Task: estimate the HSE06-D3(BJ)//r²SCAN+rVV10 result for the etch step (*O)3Si(CH3) + HCl(g) → (*O)2SiCl(CH3) + *OH (HCl breaking the Si-O back bond) on α-cristobalite SiO<sub>2</sub>(101) with 4.9 Si-CH<sub>3</sub> per nm² (cell area 1.63 nm²) (remark: not checked against measurements).
Answer: energy of adsorption before reaction (negative = favourable) -0.33 eV, ΔE<sub>rxn</sub> from isolated reactants to product 0.66 eV and ΔE<sub>r</sub> for the best of the sites examined (separated reactants to product) 0.11 eV